Bi2CaHfO6 (R3), (0001) plane strained biaxially by -2.4% by G0W0+BSE -> lowest direct exciton binding energy 0.388 eV, lowest bright exciton energy 4.118 eV, refractive index at 589 nm including excitonic effects 2.465